aqueous-phase complexation reaction Sn(OH)4(H2O)2 + C2H8O7P2 ⇌ Sn(C2H6O7P2)(OH)2(H2O)2 + 2 H2O, ligand, in any protonation state: 1-hydroxyethane-1,1-diphosphonate by ωB97M-V/C-PCM//B3LYP-D4 with no outer waters (remark: not checked against measurements, and ωB97M-V/SMD's mean absolute error on binding constants is 8.1 log units) → base-10 logarithm of the equilibrium constant at 25 °C 15.2
SiH2N(CH3)2 on Mo(111) by rev-vdW-DF2 → q_ads (Bader) -0.67 e, adsorption-induced work function shift Δφ for a surface area of 1.2 nm² per adsorbate -0.42 eV, highest harmonic vibrational frequency of the adsorbate 2982 cm-1
H interstitial in amorphous In-Ga-O (In:Ga = 1:1), 180-atom supercell, sample 3, EF at the CBM, referenced to ½H2 by HSE06 hybrid DFT (remark: a learned potential made the glass; not checked against measurements) → ΔEf of the most stable configuration among the sites, q = +1 -1.13 eV, most-stable-site formation energy (charge -1, only hydridic H counted at -1) 1.05 eV
the gas-phase reaction MoCp2Cl2 → MoCpCl2 + Cp by rev-vdW-DF2//PBE0-D3(BJ) (remark: not checked against measurements) → ΔH_298K of reaction 282.7 kJ/mol
amorphous mixed oxide of indium, gallium and zinc in the atomic proportions 1:4:1, Ga atom (neighbours O at 1.84, 1.85, 1.98 and 2.28 Å; H at 1.60 Å; nearest metal Ga at 3.03 Å; 1.6 Å from the defect) at an O vacancy holding one H (charge +1; as H on metal; the missing O was bonded to 3 Ga; nearest metals Ga at 1.8 Å, Ga at 2.0 Å, Ga at 2.2 Å, Ga at 3.1 Å and Zn at 3.1 Å) by r2SCAN meta-GGA (remark: not checked against measurements; a learned potential made the glass; without the cell's charged background, about 0.2 eV higher per unit of positive charge; with the core hole its sign may differ) → initial-state Ga 1s core-level shift (CLS) from the mean Ga binding energy in the defect-free film 0.39 eV, initial-state Ga 1s core-level shift (CLS) from the same atom's binding energy in the pristine structure 0.18 eV
H/Si(110) at a coverage of one H on every top-layer Si atom, etch step (*Si)(*SiH)SiF2 + HCl(g) → (*SiH)SiClF2 + *SiH (HCl breaking the Si-Si back bond; once the site has reacted with 1 HF), cell area 1.25 nm² by transition-state theory on HSE06-D3(BJ)//r2SCAN+rVV10 (remark: r2SCAN+rVV10 missed its lab check on barriers) → log base 10 of the number of barrier crossings per second per open site from the gas at 25 °C and 1 Torr -24.4, log base 10 of the number of barrier crossings per second per open site from the gas at 250 °C and 1 Torr -12.7, log base 10 of the number of barrier crossings per second per open site from the gas at 600 °C and 1 Torr -6.3, log10 of the rate constant in s⁻¹ for reaction from the adsorbed state at 25 °C -18.8, log10 of the rate constant in s⁻¹ for reaction from the adsorbed state at 250 °C -5.7
hydroxylated monoclinic HfO2(-111), with 2.3 terminal OH and 2.3 bridging OH per nm², Br atom (in Br3Hf; bonded to Hf, and to Hf of the surface; Br-Hf 2.66 Å, Br-surface Hf 2.87 Å) of the adsorbed product of the step O-H* + HfBr4 → O-HfBr3* + HBr, coverage 0.76 per nm² by HSE06 ΔSCF on r2SCAN+rVV10 geometries (remark: its lab check passed, but had no case like this; the product may have lower forms) → Br 3d5/2 XPS binding energy referred to the vacuum level of the surface before adsorption and calibrated to a single measured peak 74.13 eV
gaseous W(NtBu)(NMe2), name: (tert-butylimido)(dimethylamido)tungsten by ωB97M-V without VV10//ωB97X-D3(BJ) (remark: a ground state's spin is unsure) → molecular dipole moment 2.15 D
lutetium tin carbide (Lu3SnC) in Pm-3m, at the r2SCAN equilibrium geometry by r2SCAN + SOC + Boltzmann transport with a constant mean free path (remark: the same calculation in r2SCAN missed its lab check) → ordinary Hall coefficient for ωcτ ≪ 1 at 295 K (RH < 0 for electrons) -6.43 ×10⁻¹⁰ m³/C
amorphous SiO2 with 4.1 OH per nm², Mo(CO)6 adsorbed on a full inhibitor layer of trimethoxy(phenyl)silane (bound by SiPh(OMe)3 + H* → SiC8H11O2* + CH4O; 2.1 per nm²), less one molecule per cell,, 1.45 nm² cell, gas at 10 Pa by transition-state theory on optB88-vdW//r2SCAN+rVV10 (remark: not checked against measurements; one patch of a glass that a learned potential made; the reference layer relaxed to a lower form; the slab has a lower form; with estimated vibrations) → log10 θ_mol,eq (fractional, non-reactive) at 250 °C -4.1
Al-substituting Ti at the [001] symmetric tilt Σ5 (310) grain boundary in CsCl-type NiAl, replacing Al at the most open boundary site, coverage of one solute atom per 0.78 nm² by r2SCAN meta-GGA (remark: not checked against measurements) → solute segregation energy, referenced to a substitutional site in bulk NiAl (negative values favour segregation) -0.08 eV
[Ga(NH3)2(H2O)4]3+ cation in aqueous media, S = 0 state in an octahedral environment by ωB97M-V/SMD//B3LYP-D4 with no outer waters → lowest Wiberg bond order from Ga to ammonia 0.48, highest Wiberg bond order from Ga to ammonia 0.49, minimum Ga–water Wiberg bond order 0.37, maximum Ga–OH₂ Wiberg bond index 0.38
amorphous mixed oxide of indium, gallium and zinc in the atomic proportions 1:3:2, Zn atom (bonded to 3 O and 1 H; to 4 O without the defect; 1.93 Å from the defect) at an O vacancy holding two H (charge +2; as one H on metal and a hydroxyl; the missing O was bonded to 1 In, 1 Ga and 2 Zn; nearest metals Ga at 1.7 Å, Zn at 2.1 Å, Zn at 2.3 Å, In at 2.8 Å and Ga at 3.5 Å) by r2SCAN meta-GGA (remark: not checked against measurements; a learned potential made the glass; without the cell's charged background, about 0.2 eV higher per unit of positive charge; with the core hole its sign may differ) → initial-state Zn 1s core-level shift (CLS) from the mean Zn binding energy in the defect-free film 0.83 eV, initial-state Zn 1s core-level shift (CLS) from the same atom's binding energy in the pristine structure 1.06 eV
amorphous mixed oxide of indium, gallium and zinc in the atomic proportions 2:2:1, O atom (bonded to 2 Ga and 1 Zn at 1.86 to 1.99 Å), undefected host, quenched structure no. 4 by LAK on r2SCAN geometries (remark: such values missed their lab check; a learned potential made the glass) → ¹⁷O QCC (C_Q) 5.13 MHz
underdense amorphous InGaZnO4 of density 4.75 g/cm³, O atom (bonded to 2 Ga and 1 Zn at 1.83 to 2.00 Å), undefected host, quenched structure no. 3 by LAK on r2SCAN geometries (remark: such values missed their lab check; a learned potential made the glass) → ¹⁷O QCC (C_Q) 5.32 MHz
gallium arsenide (GaAs), P interstitial, [defect] = 1×10²⁰ cm⁻³, q = +1, ignoring scattering from mobile carriers by r2SCAN + T-matrix and Boltzmann transport (remark: this method missed its lab check on dopants that give free carriers; the defect's scattering is probably a little low) → mode-averaged phonon-defect scattering rate at 0.5 THz with only the interatomic force constants (IFCs) perturbed 0.43 ns⁻¹, mode-averaged phonon-defect scattering rate at 1 THz with only the interatomic force constants (IFCs) perturbed 18 ns⁻¹, mode-averaged phonon-defect scattering rate at 1.5 THz with only the interatomic force constants (IFCs) perturbed 93 ns⁻¹, mode-averaged phonon-defect scattering rate at 2 THz with only the interatomic force constants (IFCs) perturbed 75 ns⁻¹, mode-averaged phonon-defect scattering rate at 3 THz with only the interatomic force constants (IFCs) perturbed 67 ns⁻¹, mode-averaged phonon-defect scattering rate at 4 THz with only the interatomic force constants (IFCs) perturbed 25 ns⁻¹